a-Sb0.53Te0.26Se0.21 was studied in r2SCAN+rVV10 (remark: a learned potential made the glass), where its harmonic specific heat at 100 K equals 0.179 J/g·K, its harmonic specific heat at 150 K equals 0.199 J/g·K, its harmonic specific heat at 200 K equals 0.207 J/g·K, its harmonic specific heat at 250 K equals 0.211 J/g·K, its harmonic specific heat at room temperature equals 0.213 J/g·K and its harmonic specific heat at 400 K equals 0.215 J/g·K.

Within HSE06 hybrid DFT, interstitial Ru in amorphous ZrO2 (mean over sites) (remark: this method failed its lab check; a learned potential made the glass) is found to have an E(+1/0) - E_VBM of 3.54 eV, an E_CBM - E(+1/0) of 1.67 eV, an E(+2/0) - E_VBM of 3.46 eV and an E_CBM - E(+2/0) of 1.75 eV.